| formula | system | method | remark | change in adsorption energy from the clean surface (positive if weaker) [eV] |
|---|---|---|---|---|
| C2H5 adsorbed on the Mo(110) surface at an ethylbenzene precoverage of 1.7 nm⁻² | 1.75 nm² cell, PhEt: ethylbenzene | r²SCAN+rVV10//rev-vdW-DF2 | the same calculation in rev-vdW-DF2 missed its lab check on clean surfaces; the search may have missed a lower arrangement of the layer; the clean surface's cell may differ in width | 0.21 |